When the neutral point defect V_Na in FrNa2SbS4 [I-42m] (32-atom supercell, referenced to the pure elements) is calculated with N12 (remark: doubtful: it includes the strain energy of another functional's geometry), the defect formation energy is 3.24 eV.
We ran PET-OMAD-S (machine-learned potential) on the neutral point defect Zn_Mg in MgCd2ZnSe4 [Pm] (32-atom supercell, referenced to the pure elements) and found that its defect formation energy is 1.18 eV.
When the neutral point defect V_Na (4-fold site) in disodium calcium diphosphate [P-1] (48-atom supercell, referenced to the pure elements) is calculated with MACE-MPA-0+D3(BJ) (machine-learned potential), the defect formation energy is 3.40 eV.
When the neutral point defect V_Ni in HfNiAl5 [P4/mmm] (28-atom supercell, referenced to the pure elements) is calculated with r2SCAN, the defect formation energy is 2.32 eV.
We ran LDA on the neutral point defect V_Te (next to 2 Cd and 2 Zn) in Cd5ZnSe4Te2 [Cm] (36-atom supercell, referenced to the pure elements) (remark: doubtful: it includes the strain energy of another functional's geometry) and found that its defect formation energy is 3.04 eV.
We ran HSE06 on the neutral point defect Ni_Cu in Ni5CuGe2 [Pbam] (32-atom supercell, referenced to the pure elements) (remark: doubtful: it includes the strain energy of another functional's geometry) and found that its defect formation energy is -0.32 eV.
When the neutral point defect V_S (site 2 of 4) in TaNb2MoS8 [Pmm2] (24-atom supercell, referenced to the pure elements) is calculated with r²SCAN+SOC (remark: doubtful: it includes the strain energy of another functional's geometry), the defect formation energy is 2.32 eV.
We ran r2SCAN on the neutral point defect V_S (site 2 of 2) in HgGa2S2Se2 [P1] (35-atom supercell, referenced to the pure elements) and found that its defect formation energy is 2.18 eV.
We ran AM05 on the neutral point defect V_Sc (site 2 of 4) in YSc4AlN6 [Pm] (24-atom supercell, referenced to the pure elements) (remark: doubtful: it includes the strain energy of another functional's geometry) and found that its defect formation energy is 9.42 eV.
When the neutral point defect As_Ga (site 1 of 4) in Ga3NAs2 [Pmm2] (24-atom supercell, referenced to the pure elements) is calculated with LDA (remark: doubtful: it includes the strain energy of another functional's geometry), the defect formation energy is 1.38 eV.
We ran PBEsol on a neutral H interstitial in Cd4FeOSe4 [I-4] (30-atom cell, from the pure elements) and found that its defect formation energy is 0.14 eV.
We ran MS0 on the neutral point defect V_K in KInO2 [R-3m] (28-atom supercell, referenced to the pure elements) (remark: doubtful: it includes the strain energy of another functional's geometry) and found that its defect formation energy is 3.37 eV.
We ran PBEsol on the neutral point defect V_Li in LiCaSb [Pnma] (24-atom supercell, referenced to the pure elements) and found that its defect formation energy is 1.55 eV.
We ran MACE-MPA-0 (machine-learned potential) on a neutral Sr vacancy in SrPdIn [P-6m2] (36-atom cell, from the pure elements) and found that its defect formation energy is 2.22 eV.
When the neutral point defect V_Pb in Tl2PbHfSe4 [C2/c] (32-atom supercell, referenced to the pure elements) is calculated with TM (remark: doubtful: it includes the strain energy of another functional's geometry), the defect formation energy is 2.53 eV.
We ran HSE06 on the neutral point defect V_Y in Y2Rh3Au [R-3m] (24-atom supercell, referenced to the pure elements) (remark: doubtful: it includes the strain energy of another functional's geometry) and found that its defect formation energy is 1.96 eV.
When the neutral point defect H_i in Ti3Zn2N [P4132] (24-atom supercell, referenced to the pure elements) is calculated with MS0 (remark: doubtful: it includes the strain energy of another functional's geometry), the defect formation energy is -0.35 eV.
We ran PBEsol on a neutral F interstitial in CdZn5SeTe5 [P3m1] (36-atom cell, from the pure elements) and found that its defect formation energy is -1.87 eV.
We ran HSE06 on the neutral point defect Hf_Ta (site 2 of 5) in HfTa7C8 [P2/m] (32-atom supercell, referenced to the pure elements) (remark: doubtful: it includes the strain energy of another functional's geometry) and found that its defect formation energy is -0.84 eV.
When the neutral point defect Sb_As (site 5 of 5) in In6Ga2As5Sb3 [Cm] (32-atom supercell, referenced to the pure elements) is calculated with LDA (remark: doubtful: it includes the strain energy of another functional's geometry), the defect formation energy is 0.22 eV.
We ran r2SCAN on the neutral point defect V_Ba (next to 2 Ag and 10 Zn) in Ba2AgZn3 [Fmmm] (24-atom supercell, referenced to the pure elements) (remark: doubtful: it includes the strain energy of another functional's geometry) and found that its defect formation energy is 2.31 eV.
We ran r2SCAN on the neutral point defect V_Pd (site 4 of 4) in Hf2ZrPd9 [P4/mmm] (24-atom supercell, referenced to the pure elements) and found that its defect formation energy is 2.33 eV.
We ran PBEsol on the neutral point defect V_Pt (site 1 of 7) in Pt11Al5 [P2/m] (32-atom host supercell, Pt-rich regime) and found that its defect formation energy is 1.92 eV.
We ran SG4 on the neutral point defect Mg_Sn (site 1 of 2) in MgSn2HgSe4 [P2/m] (32-atom supercell, referenced to the pure elements) and found that its defect formation energy is -1.45 eV.
When a neutral O vacancy (next to 1 Fe and 3 Ti) in FeTi2O5 [P-1] (32-atom cell, from the pure elements) is calculated with r²SCAN+rVV10, the defect formation energy is 5.48 eV.
We ran r²SCAN-L on the neutral point defect Ta_Nb (site 3 of 4) in TaNb7P8 [Cmm2] (32-atom supercell, referenced to the pure elements) (remark: doubtful: it includes the strain energy of another functional's geometry) and found that its defect formation energy is 0.18 eV.
When the neutral point defect V_Pt (site 5 of 5) in Mg3Pt12Bi [P4/mmm] (32-atom supercell, referenced to the pure elements) is calculated with PET-OMAD-S (machine-learned potential), the defect formation energy is 0.76 eV.
When the neutral point defect V_Ge (site 1 of 2) in GeSiC3 [Cm] (50-atom supercell, referenced to the pure elements) is calculated with PBEsol (remark: doubtful: it relaxed to a cell whose proportions differ from the given one's by over 8%), the defect formation energy is -0.63 eV.
When the neutral point defect V_Sn in Ba4Sn2Bi5 [P-1] (33-atom supercell, referenced to the pure elements) is calculated with r2SCAN, the defect formation energy is 0.37 eV.
We ran WC on the neutral point defect Hf_Ti (site 1 of 2) in HfTi3O8 [Immm] (36-atom supercell, referenced to the pure elements) (remark: doubtful: it includes the strain energy of another functional's geometry) and found that its defect formation energy is -1.09 eV.
When the neutral point defect S_Pb (site 3 of 4) in Pb4Sn3S7 [Imm2] (28-atom supercell, referenced to the pure elements) is calculated with vdW-DF-cx (remark: doubtful: it includes the strain energy of another functional's geometry), the defect formation energy is 3.02 eV.
We ran SevenNet-0 (machine-learned potential) on the neutral point defect Cu_i in CaScCuS2Te [Cmcm] (36-atom supercell, referenced to the pure elements) and found that its defect formation energy is 0.52 eV.